Crystal	Space group	System	Functional	Result
wurtzite aluminum phosphide	P6₃mc	under uniaxial strain of +3% in the [11-20] direction	PBE	strain energy per atom 6.876 meV per atom; uniaxial stress (tension positive) 3.520 GPa
wurtzite GaP	P63mc	+1.2% shear strain between [11-20] and [0001]	PBE	strain energy per atom 0.383 meV per atom; shearing stress 0.503 GPa
Ge1 Se1 Sn1 Te1	-	sheet, uniaxial strain of +0.8% parallel to the shortest primitive vector	LDA	strain energy per atom 0.267 meV per atom; uniaxial stress as force per unit width (positive for tension) 0.477 N/m
InAlSb2	P3m1	+1% biaxial strain in the (0001) plane	RPBE	strain energy per atom 1.884 meV per atom; mean in-plane stress (negative in compression) 0.855 GPa
Sn2S3Se	Ima2	+2% biaxial strain in the (001) plane	SevenNet-0 (machine-learned potential)	strain energy per atom 3.717 meV per atom; mean in-plane stress (negative in compression) 1.149 GPa
Ga3P2Sb	I-4m2	-4.5% biaxial strain in the (110) plane, other dimensions held	PBE	strain energy per atom 49.14 meV per atom; mean in-plane stress (negative in compression) -8.193 GPa
Hf1 Pt1 S4	P2/m	under uniaxial strain of -1.5% in the [100] direction	PET-MAD-S 1.6+D3(BJ) (machine-learned potential)	strain energy per atom 0.510 meV per atom; uniaxial stress (tension positive) -0.537 GPa
As1 Bi4 Br1 O4	C2/m	(001) plane strained biaxially by -3%, remaining dimensions unchanged	PBE	strain energy per atom 19.33 meV per atom; mean in-plane stress (negative in compression) -5.254 GPa